[r²SCAN] MgHfAgIn (P4mm): n(Hf 5d) per atom summed over filled states = 3.2, barycentre of the filled part of the Hf 5d band referenced to the Fermi energy = -1.78 eV, n(Ag 4d) per atom summed over filled states = 9.8, barycentre of the filled part of the Ag 4d band referenced to the Fermi energy = -5.43 eV, n(In 5s) per atom summed over filled states = 1.2, barycentre of the filled part of the In 5s band referenced to the Fermi energy = -5.97 eV
[r²SCAN+rVV10] Tl2Ge3Cl8 (C2/m): n(Tl 6s) per atom summed over filled states = 2.0, occupied Tl 6s band centre relative to the VBM = -3.72 eV, n(Tl 6p) per atom summed over filled states = 0.7, n(Ge 4s) per atom summed over filled states = 1.9, occupied Ge 4s band centre relative to the VBM = -5.95 eV, n(Ge 4p) per atom summed over filled states = 1.5